Relaxed structures from a DFT study of these cases:
- hydridodimethylaluminium adsorbed on a full inhibitor layer of (dimethylamino)trimethylsilane (bound by SiMe3(NMe2) + H* → SiC3H9* + C2H7N; 2.8 per nm²) on amorphous SiO2 with 4.1 OH per nm²
- the reaction AlHMe2 → AlC2H6* + H* (AlHMe2 = hydridodimethylaluminium) at a full inhibitor layer of (dimethylamino)trimethylsilane (bound by SiMe3(NMe2) + H* → SiC3H9* + C2H7N; 2.8 per nm²) on amorphous SiO2 with 4.1 OH per nm²
- the reaction O-H* + AlHMe2 → O-AlHMe* + CH4 (AlHMe2 = hydridodimethylaluminium) at a full inhibitor layer of (dimethylamino)trimethylsilane (bound by SiMe3(NMe2) + H* → SiC3H9* + C2H7N; 2.8 per nm²) on amorphous SiO2 with 4.1 OH per nm²
- the reaction O-[C3H9Si]* + AlHMe2 → O-AlHMe* + [C3H9Si]Me (AlHMe2 = hydridodimethylaluminium) at a full inhibitor layer of (dimethylamino)trimethylsilane (bound by SiMe3(NMe2) + H* → SiC3H9* + C2H7N; 2.8 per nm²) on amorphous SiO2 with 4.1 OH per nm²
- hydridodimethylaluminium adsorbed on a full inhibitor layer of (dimethylamino)trimethylsilane (bound by SiMe3(NMe2) + H* → SiC3H9* + C2H7N; 2.8 per nm²), less one molecule per cell, on amorphous SiO2 with 4.1 OH per nm²
- the reaction O-H* + AlHMe2 → O-AlHMe* + CH4 (AlHMe2 = hydridodimethylaluminium) at a full inhibitor layer of (dimethylamino)trimethylsilane (bound by SiMe3(NMe2) + H* → SiC3H9* + C2H7N; 2.8 per nm²), less one molecule per cell, on amorphous SiO2 with 4.1 OH per nm²
- the reaction AlHMe2 → AlC2H6* + H* (AlHMe2 = hydridodimethylaluminium) at a full inhibitor layer of (dimethylamino)trimethylsilane (bound by SiMe3(NMe2) + H* → SiC3H9* + C2H7N; 2.8 per nm²), less one molecule per cell, on amorphous SiO2 with 4.1 OH per nm²
- the reaction O-[C3H9Si]* + AlHMe2 → O-AlHMe* + [C3H9Si]Me (AlHMe2 = hydridodimethylaluminium) at a full inhibitor layer of (dimethylamino)trimethylsilane (bound by SiMe3(NMe2) + H* → SiC3H9* + C2H7N; 2.8 per nm²), less one molecule per cell, on amorphous SiO2 with 4.1 OH per nm²

They can include metastable forms and reference structures, such as a clean host or a free molecule. Learned potentials proposed many of the starting structures, and made any amorphous part.

A slab (AlC14H51O60Si33), relaxed in r2SCAN+rVV10 with the first 34 atoms held:
159
Lattice="12.0481 0 0 -0.1842 12.0409 0 0 0 27.5" pbc="T T F"
H 6.495 8.504 6
H 1.397 2.37 6.221
H 5.891 4.253 6.189
H 11.44 11.547 6.235
O 0.269 11.591 6.618
O 0.771 2.226 6.933
O 8.161 3.645 7.092
H 10.633 4.226 7.212
Si 6.606 3.958 7.436
Si 6.571 8.685 7.449
Si 0.771 0.764 7.654
O 7.192 10.182 7.743
H 2.94 4.14 7.884
Si 9.444 3.98 8.027
O 5.941 2.668 8.148
O 7.549 7.546 8.092
O 5.076 8.57 8.086
O 2.237 0.405 8.21
O 6.488 5.182 8.481
O 9.145 0.083 8.704
O 11.695 0.874 8.784
O 9.067 5.368 8.81
O 3.884 10.753 8.875
O 9.703 2.679 8.951
Si 7.654 6.183 8.968
Si 7.948 10.878 9
Si 3.326 0.06 9.347
Si 10.2 1.178 9.301
Si 4.285 9.267 9.312
O 8.806 9.659 9.647
O 2.968 8.441 9.835
O 6.863 11.426 10.101
O 5.329 9.28 10.562
O 2.308 11.819 10.685
Si 2.95 4.292 9.338
O 4.443 1.189 9.66
Si 5.326 2.548 9.652
O 2.736 5.853 9.656
O 1.796 3.394 10.043
O 4.363 3.803 9.956
O 7.322 6.463 10.514
Si 2.866 7.061 10.702
O 6.492 2.644 10.777
O 10.296 1.114 10.914
Si 9.195 9.478 11.21
O 11.739 3.265 11.478
O 4.291 6.998 11.5
O 10.665 10.053 11.493
Si 1.315 3.248 11.585
O 8.992 3.218 11.696
O 9.072 7.955 11.7
Si 7.101 11.491 11.722
O 1.646 6.99 11.768
Si 10.416 2.432 11.863
Si 7.735 7.072 11.943
Si 5.061 8.375 11.895
Si 7.559 2.48 11.978
Si 1.922 0.285 12.093
O 7.884 0.897 12.089
O 8.16 10.346 12.082
O 1.99 1.9 12.221
O 0.177 12.003 12.223
O 1.829 4.475 12.488
O 6.502 7.988 12.505
O 4.019 9.203 12.824
Si 11.211 10.886 12.755
O 5.88 11.254 12.77
O 8.049 5.914 12.999
Si 1.499 5.966 13.057
O 2.52 11.474 13.24
O 10.627 2.107 13.435
O 7.041 2.911 13.448
O -0.027 5.93 13.64
O 0.002 9.838 13.64
O 10.055 11.584 13.642
Si 3.328 10.22 13.855
H 9.944 3.894 14.176
O 2.452 6.414 14.233
H 5.252 6.898 14.384
Si 5.871 11.388 14.417
Si 10.165 0.94 14.471
Si 8.662 5.745 14.494
O 9.257 4.26 14.742
H 4.985 4.697 14.686
O 9.844 6.853 14.701
O 6.109 0.901 14.811
Si 7.238 2.075 14.849
H 4.116 3.173 14.798
O 2.298 9.25 14.751
O 4.416 10.815 14.872
O 8.675 1.313 14.956
Si 11.402 6.542 15.013
Si 0.634 9.375 15.027
H 1.543 2.448 15.073
H 5.578 8.441 15.209
O 7.016 10.546 15.156
C 5.009 7.516 15.252
C 4.445 4.044 15.373
H 6.755 6.507 15.374
Al 3.073 7.504 15.426
O 0.117 7.919 15.398
O 7.528 5.97 15.609
O 11.187 0.806 15.693
H 0.348 3.597 15.688
H 3.543 4.568 15.693
H 9.561 9.006 15.881
C 1.051 2.818 15.98
H 10.019 10.714 15.961
O 6.946 2.964 16.144
H 0.403 10.297 16.116
H 5.297 6.985 16.166
O 11.554 5.592 16.299
H 2.058 11.921 16.399
C 9.462 9.927 16.461
H 1.824 3.281 16.594
Si 7.675 10.357 16.682
Si 0.24 1.368 16.803
Si 5.51 3.502 16.798
H 4.463 1.254 17.052
C 1.603 0.17 17.235
H 7.095 7.995 17.199
H 8.223 0.712 17.338
H 9.431 3.685 17.313
C 2.429 7.44 17.273
H 1.724 6.62 17.414
H 9.928 9.767 17.436
H 8.615 5.194 17.607
H 1.919 8.351 17.607
C 6.843 8.973 17.61
H 5.756 9.068 17.638
H 6.595 0.164 17.738
C 4.664 2.107 17.702
H 6.352 5.69 17.689
H 1.072 11.313 17.747
C 7.459 11.903 17.697
H 2.241 0.711 17.941
Si 11.026 5.533 17.881
C 9.44 4.568 17.951
H 3.264 7.28 17.964
H 9.792 7.666 17.998
H 3.707 2.469 18.089
C 5.823 4.82 18.073
H 11.511 7.933 18.342
C 11.344 1.579 18.393
H 10.561 2.332 18.361
H 0.813 3.941 18.474
H 4.862 5.149 18.481
C 10.67 7.254 18.496
H 10.869 0.617 18.609
H 5.249 1.765 18.559
H 7.205 8.998 18.643
H 7.774 11.692 18.723
H 6.407 4.41 18.9
C 0.323 4.793 18.941
H 9.218 4.261 18.978
H 12.008 1.811 19.228
H 1.088 5.534 19.177
H 10.455 7.221 19.568
H 11.939 4.449 19.885

A slab (AlC14H51O60Si33), relaxed in r2SCAN+rVV10 with the first 34 atoms held:
159
Lattice="12.0481 0 0 -0.1842 12.0409 0 0 0 27.5" pbc="T T F"
H 6.495 8.504 6
H 1.397 2.37 6.221
H 5.891 4.253 6.189
H 11.44 11.547 6.235
O 0.269 11.591 6.618
O 0.771 2.226 6.933
O 8.161 3.645 7.092
H 10.633 4.226 7.212
Si 6.606 3.958 7.436
Si 6.571 8.685 7.449
Si 0.771 0.764 7.654
O 7.192 10.182 7.743
H 2.94 4.14 7.884
Si 9.444 3.98 8.027
O 5.941 2.668 8.148
O 7.549 7.546 8.092
O 5.076 8.57 8.086
O 2.237 0.405 8.21
O 6.488 5.182 8.481
O 9.145 0.083 8.704
O 11.695 0.874 8.784
O 9.067 5.368 8.81
O 3.884 10.753 8.875
O 9.703 2.679 8.951
Si 7.654 6.183 8.968
Si 7.948 10.878 9
Si 3.326 0.06 9.347
Si 10.2 1.178 9.301
Si 4.285 9.267 9.312
O 8.806 9.659 9.647
O 2.968 8.441 9.835
O 6.863 11.426 10.101
O 5.329 9.28 10.562
O 2.308 11.819 10.685
Si 2.996 4.301 9.33
O 3.013 5.897 9.47
O 4.474 1.163 9.664
Si 5.358 2.522 9.666
O 4.358 3.739 9.987
O 1.773 3.622 10.155
O 7.306 6.471 10.514
Si 2.852 7.026 10.581
O 6.525 2.675 10.795
O 10.337 1.095 10.904
Si 9.178 9.488 11.222
O 1.414 6.795 11.298
O 10.662 10.029 11.469
O 11.734 3.248 11.609
O 4.129 7.043 11.596
Si 1.299 3.321 11.678
O 9.005 7.974 11.749
Si 7.096 11.503 11.712
O 9.053 3.172 11.777
Si 4.985 8.4 11.923
O 7.915 0.894 12.015
Si 10.448 2.335 11.956
Si 7.599 2.471 11.996
Si 7.679 7.065 11.961
Si 1.983 0.319 12.107
O 8.163 10.375 12.105
O 2.003 1.947 12.209
O 0.273 11.907 12.274
O 6.41 7.93 12.537
O 1.707 4.576 12.656
Si 11.456 10.636 12.73
O 5.854 11.33 12.742
Si 1.167 6.111 12.752
O 4.018 9.268 12.886
O 8.008 5.882 12.997
O 0.422 9.434 13.126
O 2.677 11.611 13.242
O 11.692 6.12 13.324
O 10.718 1.755 13.436
O 7.101 2.836 13.499
O 1.912 7.165 13.76
Si 3.335 10.3 13.933
O 10.466 11.187 13.908
Si 1.143 8.528 14.255
Si 5.864 11.407 14.386
Si 10.216 0.626 14.481
O 9.42 4.202 14.504
Si 8.6 5.602 14.474
O 8.635 0.872 14.656
Si 7.368 1.89 14.82
Si 11.263 6.594 14.838
O 6.089 0.894 14.875
O 9.662 6.787 14.863
O 2.285 9.484 14.869
O 4.457 10.833 14.939
O 7.013 10.48 15.019
H 1.826 1.023 15.162
O -0.076 8.026 15.198
H 9.917 4.041 15.319
H 5.955 7.914 15.451
O 7.414 5.566 15.572
H 6.739 6.249 15.554
O 10.849 0.839 15.949
H 1.274 2.523 15.904
H 5.078 4.232 15.96
O 11.793 5.558 15.96
H -0.025 10.292 16.012
C 1.548 1.486 16.113
O 7.469 2.669 16.201
H 9.267 8.847 16.27
H 3.415 4.455 16.505
H 4.524 5.823 16.499
C 5.966 8.282 16.484
Si 7.016 9.834 16.547
H 2.421 6.848 16.593
H 2.445 1.486 16.738
C 4.45 4.75 16.69
H 4.928 8.505 16.744
Si 0.139 0.551 16.893
C 0.284 10.764 16.942
C 8.79 9.526 16.979
H 9.337 10.473 16.955
H 1.343 10.547 17.095
H 6.327 7.5 17.155
H 9.753 3.826 17.294
C 1.765 7.073 17.437
H 1.451 8.114 17.357
Si 0.302 5.917 17.5
Al 8.491 2.894 17.555
H 7.32 4.698 17.591
H 5.172 11.147 17.551
H 6.697 12.028 17.649
H 11.763 10.283 17.741
C 6.242 11.041 17.739
H 5.159 1.866 17.889
H 1.737 3.924 17.897
H 0.018 3.559 17.996
H 10.688 7.668 17.97
H 8.887 9.105 17.983
C 0.776 4.294 18.256
H 2.359 6.968 18.348
Si 5.008 4.292 18.412
C 10.958 6.719 18.439
H 10.069 6.084 18.458
C 11.797 1.054 18.648
C 6.855 4.689 18.588
H 11.211 1.964 18.744
H 3.626 2.27 18.666
C 4.702 2.467 18.679
H 8.855 0.717 18.832
H 6.374 10.711 18.773
H 7.029 5.7 18.963
H 11.241 0.25 19.136
C 8.414 1.687 19.078
H 0.677 1.199 19.208
H 7.336 4.018 19.308
H 0.82 4.357 19.346
H 7.392 1.497 19.412
H 11.251 6.931 19.471
H 5.084 2.118 19.641
H 4.312 6.344 19.634
H 3.073 5.093 19.771
C 4.149 5.271 19.758
H 8.979 2.084 19.928
H 4.543 4.989 20.738

A slab (AlC10H39O60Si32), relaxed in r2SCAN+rVV10 with the first 34 atoms held:
142
Lattice="12.0481 0 0 -0.1842 12.0409 0 0 0 27.5" pbc="T T F"
H 6.495 8.504 6
H 1.397 2.37 6.221
H 5.891 4.253 6.189
H 11.44 11.547 6.235
O 0.269 11.591 6.618
O 0.771 2.226 6.933
O 8.161 3.645 7.092
H 10.633 4.226 7.212
Si 6.606 3.958 7.436
Si 6.571 8.685 7.449
Si 0.771 0.764 7.654
O 7.192 10.182 7.743
H 2.94 4.14 7.884
Si 9.444 3.98 8.027
O 5.941 2.668 8.148
O 7.549 7.546 8.092
O 5.076 8.57 8.086
O 2.237 0.405 8.21
O 6.488 5.182 8.481
O 9.145 0.083 8.704
O 11.695 0.874 8.784
O 9.067 5.368 8.81
O 3.884 10.753 8.875
O 9.703 2.679 8.951
Si 7.654 6.183 8.968
Si 7.948 10.878 9
Si 3.326 0.06 9.347
Si 10.2 1.178 9.301
Si 4.285 9.267 9.312
O 8.806 9.659 9.647
O 2.968 8.441 9.835
O 6.863 11.426 10.101
O 5.329 9.28 10.562
O 2.308 11.819 10.685
Si 3.005 4.303 9.332
O 3.003 5.899 9.485
O 4.469 1.165 9.66
Si 5.361 2.518 9.665
O 4.372 3.746 9.985
O 1.788 3.617 10.155
O 7.313 6.455 10.524
Si 2.842 7.031 10.593
O 6.531 2.642 10.789
O 10.349 1.099 10.9
Si 9.187 9.485 11.218
O 1.406 6.802 11.322
O 10.677 10.011 11.46
O 11.734 3.284 11.58
O 4.123 7.051 11.604
O 9.051 3.186 11.738
Si 1.3 3.33 11.676
O 9.008 7.969 11.745
Si 7.108 11.504 11.711
Si 10.452 2.361 11.925
Si 4.978 8.409 11.925
O 7.945 0.885 12.042
Si 7.612 2.463 11.989
Si 7.673 7.079 11.96
Si 1.988 0.315 12.116
O 8.164 10.362 12.095
O 1.981 1.945 12.208
O 0.289 11.876 12.302
O 6.407 7.939 12.534
O 1.716 4.583 12.659
Si 11.424 10.635 12.746
O 5.86 11.338 12.729
Si 1.187 6.121 12.786
O 4.018 9.281 12.887
O 7.992 5.924 13.046
O 0.34 9.418 13.222
O 2.708 11.633 13.249
O 10.719 1.8 13.401
O 11.737 6.101 13.435
O 7.126 2.859 13.479
O 1.937 7.198 13.766
O 10.366 11.219 13.837
Si 3.366 10.324 13.943
Si 1.159 8.542 14.302
Si 5.907 11.43 14.375
Si 10.249 0.673 14.464
O 9.426 4.215 14.525
Si 8.675 5.638 14.465
O 8.705 1.011 14.786
O 6.141 0.911 14.859
Si 7.376 1.966 14.851
Si 11.308 6.59 14.946
O 9.699 6.824 14.886
O 2.302 9.519 14.877
O 4.511 10.832 14.937
O 7.098 10.532 14.966
H 10.05 4.078 15.251
O 0.022 7.987 15.319
H 6.266 7.953 15.481
O 7.47 5.576 15.623
O 11.114 0.803 15.792
H 6.907 6.358 15.756
H 2.124 1.34 15.856
H 9.526 9.098 15.983
O 11.679 5.519 16.093
O 7.326 2.846 16.154
H 1.201 2.773 16.302
C 6.24 8.35 16.505
Si 7.255 9.931 16.503
C 1.537 1.797 16.659
H 2.587 5.363 16.655
H 5.189 8.553 16.72
H -0.147 10.256 16.75
H 2.342 7.107 16.785
C 9.059 9.65 16.799
H 1.522 10.814 16.836
H 9.561 10.617 16.88
Si 0.102 0.675 17.063
Al 7.46 4.287 17.084
H 6.59 7.614 17.233
C 0.523 10.959 17.249
C 2.161 6.152 17.281
H 2.215 1.956 17.502
H 5.019 4.984 17.48
Si 0.352 5.835 17.591
H 5.517 11.352 17.565
H 7.299 0.052 17.692
H 8.938 4.489 17.669
H 9.236 9.105 17.729
C 6.575 11.144 17.74
H 11.631 8.205 17.821
C 5.889 4.803 18.119
H 2.717 6.157 18.222
H 0.552 10.68 18.305
H 10.537 2.007 18.404
H 0.602 3.473 18.357
C 11.545 7.281 18.391
H 10.485 7.053 18.529
C 11.139 1.112 18.564
C 0.115 4.379 18.707
H 6.032 5.694 18.736
H 10.454 0.284 18.77
H 5.604 3.997 18.804
H 11.1 4.173 18.844
H 6.676 10.754 18.756
H -0.075 7.454 19.382
H 11.749 1.265 19.458
H 0.536 4.625 19.686

A slab (AlC11H43O60Si32), relaxed in r2SCAN+rVV10 with the first 34 atoms held:
147
Lattice="12.0481 0 0 -0.1842 12.0409 0 0 0 27.5" pbc="T T F"
H 6.495 8.504 6
H 1.397 2.37 6.221
H 5.891 4.253 6.189
H 11.44 11.547 6.235
O 0.269 11.591 6.618
O 0.771 2.226 6.933
O 8.161 3.645 7.092
H 10.633 4.226 7.212
Si 6.606 3.958 7.436
Si 6.571 8.685 7.449
Si 0.771 0.764 7.654
O 7.192 10.182 7.743
H 2.94 4.14 7.884
Si 9.444 3.98 8.027
O 5.941 2.668 8.148
O 7.549 7.546 8.092
O 5.076 8.57 8.086
O 2.237 0.405 8.21
O 6.488 5.182 8.481
O 9.145 0.083 8.704
O 11.695 0.874 8.784
O 9.067 5.368 8.81
O 3.884 10.753 8.875
O 9.703 2.679 8.951
Si 7.654 6.183 8.968
Si 7.948 10.878 9
Si 3.326 0.06 9.347
Si 10.2 1.178 9.301
Si 4.285 9.267 9.312
O 8.806 9.659 9.647
O 2.968 8.441 9.835
O 6.863 11.426 10.101
O 5.329 9.28 10.562
O 2.308 11.819 10.685
Si 3.01 4.3 9.329
O 3.025 5.896 9.458
O 4.471 1.162 9.662
Si 5.358 2.517 9.658
O 4.374 3.743 9.989
O 1.797 3.609 10.153
O 7.28 6.459 10.508
Si 2.855 7.02 10.574
O 6.546 2.645 10.758
O 10.339 1.097 10.908
Si 9.207 9.485 11.216
O 1.411 6.775 11.277
O 10.682 10.024 11.526
O 11.74 3.265 11.563
O 4.137 7.037 11.583
Si 1.307 3.315 11.673
O 9.007 7.962 11.699
Si 7.11 11.483 11.721
O 9.049 3.183 11.763
Si 10.455 2.361 11.93
Si 7.669 7.081 11.932
Si 4.975 8.402 11.917
Si 7.601 2.466 11.97
Si 1.999 0.291 12.13
O 7.905 0.884 12.059
O 8.193 10.368 12.096
O 1.978 1.925 12.208
O 0.313 11.835 12.374
O 6.414 7.962 12.528
O 1.715 4.572 12.649
Si 1.187 6.115 12.749
Si 11.386 10.647 12.844
O 5.915 11.24 12.79
O 4.007 9.251 12.884
O 7.974 5.935 13.019
O 2.75 11.605 13.238
O 10.706 1.863 13.435
O 7.06 2.877 13.441
O 11.725 6.099 13.361
O 0.204 9.394 13.407
O 1.942 7.205 13.702
O 10.341 11.319 13.905
Si 3.37 10.286 13.955
Si 1.153 8.486 14.359
Si 5.934 11.34 14.439
Si 10.212 0.774 14.53
Si 8.323 6.152 14.591
O 9.672 7.065 14.662
O 6.088 0.864 14.834
O 8.656 1.151 14.803
Si 7.261 1.967 14.788
H 4.962 4.773 14.829
Si 11.201 6.611 14.828
H 6.58 7.503 14.824
H 1.877 0.998 14.95
H 4.17 3.189 14.851
O 2.298 9.489 14.878
O 4.522 10.756 14.959
O 7.121 10.529 15.146
O 8.756 4.788 15.343
O 7.074 6.856 15.339
O 0.12 7.779 15.398
C 4.488 4.029 15.475
H 1.41 2.551 15.648
H 8.102 4.16 15.733
O 10.958 0.946 15.927
C 1.67 1.515 15.888
H 3.59 4.478 15.907
H 10.408 4.854 15.856
O 11.252 5.371 15.925
O 7.068 2.944 16.067
H 9.765 9.577 16.142
H 0.058 10.382 16.085
H 2.598 1.529 16.462
Si 0.288 0.696 16.826
Si 5.641 3.485 16.83
H 8.853 8.206 16.774
Si 7.474 10.262 16.776
C 9.032 9.272 16.891
H 5.796 8.443 17.022
C 0.337 10.902 17.002
H 4.725 1.205 17.234
H 1.371 10.639 17.234
H 8.824 0.353 17.346
H 6.599 5.704 17.414
H 7.076 0.537 17.505
H 1.682 3.995 17.545
H 2.09 5.71 17.476
C 6.028 9.373 17.543
H 5.128 9.992 17.551
C 7.722 11.888 17.65
C 4.921 2.096 17.833
H 10.016 3.408 17.827
H 11.752 10.498 17.795
C 6.145 4.87 17.95
Al 11.616 5.504 17.89
H 9.485 9.415 17.876
C 1.465 4.97 17.99
H 11.333 7.057 18.169
H 3.973 2.432 18.265
C 10.133 4.313 18.434
H 9.191 4.867 18.368
C 0.066 1.439 18.509
H 0.068 2.528 18.503
H 5.258 5.251 18.463
H 6.266 9.114 18.578
H 5.577 1.82 18.66
H 6.847 4.52 18.709
H 7.793 11.69 18.724
H 11.179 1.105 18.964
H 1.82 4.935 19.026
H 0.884 1.105 19.154
H 10.219 3.974 19.471

A slab (AlC11H43O60Si32), relaxed in r2SCAN+rVV10 with the first 34 atoms held:
147
Lattice="12.0481 0 0 -0.1842 12.0409 0 0 0 27.5" pbc="T T F"
H 6.495 8.504 6
H 1.397 2.37 6.221
H 5.891 4.253 6.189
H 11.44 11.547 6.235
O 0.269 11.591 6.618
O 0.771 2.226 6.933
O 8.161 3.645 7.092
H 10.633 4.226 7.212
Si 6.606 3.958 7.436
Si 6.571 8.685 7.449
Si 0.771 0.764 7.654
O 7.192 10.182 7.743
H 2.94 4.14 7.884
Si 9.444 3.98 8.027
O 5.941 2.668 8.148
O 7.549 7.546 8.092
O 5.076 8.57 8.086
O 2.237 0.405 8.21
O 6.488 5.182 8.481
O 9.145 0.083 8.704
O 11.695 0.874 8.784
O 9.067 5.368 8.81
O 3.884 10.753 8.875
O 9.703 2.679 8.951
Si 7.654 6.183 8.968
Si 7.948 10.878 9
Si 3.326 0.06 9.347
Si 10.2 1.178 9.301
Si 4.285 9.267 9.312
O 8.806 9.659 9.647
O 2.968 8.441 9.835
O 6.863 11.426 10.101
O 5.329 9.28 10.562
O 2.308 11.819 10.685
Si 3.009 4.303 9.331
O 3.013 5.898 9.474
O 4.47 1.164 9.662
Si 5.358 2.518 9.658
O 4.375 3.746 9.988
O 1.796 3.61 10.154
O 7.284 6.456 10.513
Si 2.847 7.026 10.586
O 6.547 2.647 10.758
O 10.344 1.098 10.906
Si 9.216 9.48 11.209
O 1.407 6.785 11.305
O 10.702 10.007 11.483
O 11.746 3.271 11.572
O 4.132 7.045 11.594
Si 1.313 3.322 11.677
O 9.009 7.961 11.701
Si 7.122 11.481 11.719
O 9.057 3.183 11.755
Si 10.462 2.361 11.929
Si 7.668 7.084 11.936
Si 4.973 8.41 11.92
Si 7.61 2.467 11.965
Si 2.003 0.302 12.13
O 7.911 0.885 12.056
O 8.21 10.37 12.089
O 1.989 1.934 12.21
O 0.312 11.852 12.356
O 6.413 7.968 12.528
O 1.726 4.577 12.654
Si 1.197 6.116 12.778
Si 11.398 10.644 12.798
O 5.932 11.231 12.792
O 4.003 9.272 12.875
O 7.974 5.949 13.036
O 0.248 9.408 13.347
O 2.748 11.634 13.255
O 10.711 1.853 13.431
O 7.08 2.879 13.439
O 11.748 6.079 13.428
O 1.95 7.212 13.727
O 10.313 11.289 13.828
Si 3.379 10.308 13.953
Si 1.165 8.517 14.342
Si 5.952 11.341 14.44
Si 10.222 0.73 14.496
Si 8.337 6.18 14.603
H 4.259 3.456 14.73
O 9.681 7.099 14.663
O 6.107 0.867 14.824
O 8.677 1.141 14.807
Si 7.284 1.964 14.783
H 5.144 4.986 14.821
Si 11.211 6.661 14.863
H 6.614 7.558 14.857
O 2.305 9.514 14.876
H 1.735 1.935 15.026
O 4.538 10.76 14.957
O 7.137 10.534 15.154
C 4.605 4.24 15.409
O 8.78 4.828 15.374
O 7.101 6.896 15.36
O 0.106 7.867 15.383
H 0.671 3.245 15.563
H 8.125 4.18 15.724
H 3.718 4.722 15.83
O 11.012 0.787 15.869
C 1.277 2.402 15.904
H 10.425 4.99 16.03
O 7.087 2.949 16.055
O 11.262 5.516 16.059
H 1.498 11.266 16.223
H 9.912 9.951 16.251
H 2.075 2.813 16.523
H 9.12 8.421 16.641
Si 0.259 1.158 16.842
Si 5.661 3.552 16.778
Si 7.519 10.31 16.785
C 9.17 9.478 16.897
H 4.498 1.362 17
H 6.064 8.315 17.116
C 1.052 11.65 17.14
H 8.663 0.505 17.345
H 6.902 0.513 17.513
H 6.734 5.675 17.482
H 5.2 9.811 17.5
C 6.164 9.303 17.568
H 0.437 10.854 17.569
C 4.774 2.182 17.667
C 7.617 11.954 17.656
H 1.87 11.845 17.84
H 9.53 9.555 17.927
C 6.226 4.845 17.976
Al 11.786 5.63 18.02
H 1.215 7.779 17.972
H 3.853 2.59 18.095
H 9.512 4.285 18.138
H 0.937 4.564 18.051
H 11.562 8.22 18.08
H 10.931 2.606 18.322
C 11.602 1.756 18.448
C 0.255 7.485 18.404
H 5.363 1.78 18.493
H 5.36 5.256 18.502
H 6.386 9.154 18.628
H 6.905 4.426 18.722
C 10.012 5.08 18.704
H 9.324 5.933 18.711
H 7.712 11.767 18.73
H 11.04 0.947 18.924
H 0.344 2.07 19.132
H 0.353 7.595 19.491
H 10.072 4.72 19.737

A slab (C9H36O60Si32), relaxed in r2SCAN+rVV10 with the first 34 atoms held:
137
Lattice="12.0481 0 0 -0.1842 12.0409 0 0 0 27.5" pbc="T T F"
H 6.495 8.504 6
H 1.397 2.37 6.221
H 5.891 4.253 6.189
H 11.44 11.547 6.235
O 0.269 11.591 6.618
O 0.771 2.226 6.933
O 8.161 3.645 7.092
H 10.633 4.226 7.212
Si 6.606 3.958 7.436
Si 6.571 8.685 7.449
Si 0.771 0.764 7.654
O 7.192 10.182 7.743
H 2.94 4.14 7.884
Si 9.444 3.98 8.027
O 5.941 2.668 8.148
O 7.549 7.546 8.092
O 5.076 8.57 8.086
O 2.237 0.405 8.21
O 6.488 5.182 8.481
O 9.145 0.083 8.704
O 11.695 0.874 8.784
O 9.067 5.368 8.81
O 3.884 10.753 8.875
O 9.703 2.679 8.951
Si 7.654 6.183 8.968
Si 7.948 10.878 9
Si 3.326 0.06 9.347
Si 10.2 1.178 9.301
Si 4.285 9.267 9.312
O 8.806 9.659 9.647
O 2.968 8.441 9.835
O 6.863 11.426 10.101
O 5.329 9.28 10.562
O 2.308 11.819 10.685
Si 3.014 4.302 9.327
O 3.041 5.898 9.452
O 4.471 1.16 9.661
Si 5.356 2.515 9.656
O 4.374 3.74 9.991
O 1.797 3.615 10.149
O 7.289 6.453 10.515
Si 2.86 7.019 10.569
O 6.542 2.637 10.758
O 10.337 1.099 10.907
Si 9.212 9.479 11.212
O 1.414 6.774 11.259
O 10.692 10.013 11.502
O 11.739 3.275 11.556
O 4.138 7.038 11.584
O 9.042 3.186 11.745
Si 1.307 3.325 11.669
O 9.007 7.961 11.704
Si 7.114 11.476 11.719
Si 10.452 2.373 11.916
Si 7.671 7.078 11.943
Si 4.971 8.406 11.919
Si 7.602 2.463 11.965
Si 1.994 0.294 12.13
O 7.9 0.88 12.072
O 8.202 10.367 12.092
O 1.971 1.929 12.202
O 0.309 11.832 12.373
O 6.41 7.962 12.531
O 1.718 4.582 12.642
Si 1.185 6.129 12.736
Si 11.379 10.64 12.827
O 5.915 11.216 12.781
O 3.991 9.257 12.878
O 7.985 5.95 13.045
O 11.727 6.133 13.333
O 2.74 11.622 13.256
O 10.689 1.878 13.424
O 7.071 2.877 13.44
O 0.183 9.396 13.417
O 1.945 7.223 13.685
O 10.298 11.316 13.847
Si 3.352 10.287 13.956
Si 1.133 8.482 14.363
Si 5.927 11.326 14.426
Si 10.209 0.762 14.493
Si 8.351 6.158 14.62
H 4.242 3.521 14.672
O 9.713 7.035 14.716
O 6.084 0.853 14.804
O 8.664 1.151 14.829
Si 7.259 1.952 14.776
H 5.201 5.003 14.782
H 6.629 7.545 14.816
H 1.892 1.805 14.941
Si 11.244 6.539 14.859
O 2.27 9.504 14.883
O 4.519 10.74 14.956
O 7.122 10.535 15.145
H 0.804 3.188 15.169
C 4.609 4.289 15.359
O 8.724 4.789 15.387
O 7.115 6.91 15.354
O 0.134 7.759 15.414
C 1.37 2.41 15.687
H 8.046 4.16 15.713
H 3.737 4.821 15.748
O 11.025 0.86 15.856
H 10.569 4.777 15.925
O 11.389 5.293 15.875
O 7.028 2.917 16.058
H 2.13 2.912 16.289
H 9.288 8.631 16.311
H 9.974 10.253 16.392
H 1.342 11.296 16.561
Si 5.611 3.554 16.743
Si 0.263 1.376 16.763
C 9.231 9.584 16.833
Si 7.534 10.319 16.764
H 4.402 1.39 16.932
H 6.187 8.252 17.108
H 8.549 0.56 17.353
C 0.96 11.904 17.385
H 6.793 0.459 17.533
H 6.731 5.64 17.471
H 5.252 9.707 17.487
C 4.676 2.201 17.611
C 6.239 9.243 17.558
C 7.543 11.953 17.662
H 11.12 3.273 17.823
H 9.513 9.418 17.877
H 1.997 0.135 18.013
H 3.753 2.616 18.027
C 6.198 4.823 17.96
H 0.295 11.274 17.981
C 11.615 2.366 18.176
H 5.246 1.783 18.443
H 5.348 5.259 18.493
H 6.47 9.114 18.62
H 10.887 1.779 18.742
H 6.86 4.372 18.703
H 7.657 11.756 18.732
H 0.356 2.673 18.867
